Calculated properties

Formula & Symmetry & Case & Functional & Result \\
\hline
Pb$_3$Sr$_2$BaSe$_5$S & P1, triclinic & - & hybrid DFT (HSE06) & mean bond length at the Se site for 6-fold coordination 3.141 Å \\
ordered Zr$_{0.25}$Ti$_{0.75}$S$_2$ & R$\bar{3}$m, rhombohedral & - & DFT (LDA) & formation energy -1.50 eV/atom \\
SbRh$_3$ & Pm$\bar{3}$m, cubic & - & DFT (r2SCAN) & length of lattice vector a 3.926 Å; volumetric mass density 11.81 g/cm³; average nearest-neighbor distance 2.776 Å; shortest Sb–X distance (X in the first shell) 2.776 Å; maximum distance from Sb to its first-shell neighbors 2.776 Å \\
TiAg₂BeS₄ & I4̄2m, no. 121 & - & PET-OMAD-S (machine-learned potential) & lowest ω$_{opt}$(Γ) (< 0 if imaginary) 52.73 cm^-1 \\
InGaB2As4 & Amm2 & - & HISS & computed smallest direct gap 1.172 eV; harmonic mean of the directional hole effective masses 0.197 m₀ \\
Mg2SnGeO6 & R3 & - & rigid-ion Morse (force field) & Voigt–Reuss–Hill shear modulus 78.98 GPa; Young's modulus (Voigt–Reuss–Hill average) 204.3 GPa; maximum zone-centre vibrational frequency of the computational cell 805.1 cm^-1; MgGeO$_3$–MgSnO$_3$ mixing energy (R$\bar{3}$ endmembers as reference) 9.736 meV/atom; polycrystalline Poisson's ratio ν (Hill average) 0.294; polycrystalline P-wave velocity 7.188 km/s \\
VF2Cl2 & P2/c & at 4.5 GPa & optB86b-vdW & N(E) within ~0.2 eV of E$_F$ 0.648 states/eV per atom; spin polarization around the Fermi energy 100 %; highest spin moment of any atom 1.029 μB \\
Sn2Pb3Si3 & Cmm2 & -0.5% biaxial strain in the (001) plane & DFT (r2SCAN) & maximum distance from Si to its first-shell neighbors 2.712 Å; ε$_⊥$ (normal to the (001) plane) 0.456 % \\